First-principles data

r2SCAN+U predicts that CsNa2MnO4 (#121) has a maximum spin moment within an atomic sphere of 1.57 μB.